YSeCl₇ (R3)
functional: r²SCAN+D4
mass density: 2.69 g/cm3
decomposition energy ΔEd (compound minus competing phases): 118 meV atom⁻¹

CsSrBr₃ (Cmcm)
functional: r²SCAN+rVV10
net spin moment: 0.00 μB/atom

Hg5Al2I2Br6 (P-1)
functional: r²SCAN+D4
lattice energy UL: 308.7 kJ mol⁻¹

L10 MnPd (P4/mmm)
functional: PBE
mass density: 9.17 g/cm3
decomposition energy ΔEd (compound minus competing phases): -33 meV atom⁻¹
cohesive energy of the solid: 4.10 eV per atom
electronic density of states at the Fermi level N(EF): 0.17 per eV per atom